Task: estimate the rev-vdW-DF2 result for La₂YLuPSbBi₂ (space group Pm).
Answer: DOS within ~0.4 eV of EF 0.223 states/eV per atom and ΔH_mix relative to La₂Y₂PSbBi₂ (P2/m) and La₂Lu₂PSbBi₂ (P2/m) -0.331 meV/atom

Task: estimate the MGGAC result for Ga₅PAs₄ (space group I-4) (remark: doubtful).
Answer: average electron effective mass 0.32 m_e

Q: What does AM05 give for the magnesium indium germanide Mg₃InGe₈ (space group R-3m)?
A: The DOS within ~0.4 eV of EF is 0.265 states/eV per atom.

Task: estimate the LDA result for Ga₂AlPSb₂ (space group P3m1) (uniaxial [1-100] strain of +0.75%).
Answer: DOS within ~0.2 eV of EF 0.049 states/eV per atom